Simulation summary

Formula  Case  Functional  Remark  Result
H at an interstitial site in amorphous Ga-Zn oxide (Ga:Zn = 1:2 at. ratio)  -  r2SCAN  a learned potential made the glass; the activation energy is too high, to judge by measurements  standard deviation across samples of the long-range diffusion barrier starting from the lowest-energy site, charge +1 0.16 eV
NiCl2(10-14) with one added NiCl2 unit  reaction Ni* + Cl* + H(Me2amd)(g) → Ni(Me2amd)* + HCl(g) (Me2amd = N,N'-dimethylacetamidinate) at the added Ni atom (originally bonded to 4 Cl), 1.44 nm² cell  HSE06-D3(BJ)//r2SCAN+rVV10  not checked against measurements  ligand-uptake reaction energy -0.60 eV